[r2SCAN meta-GGA] Pd8Si2S (space group C2/m): formation energy = -0.49 eV/atom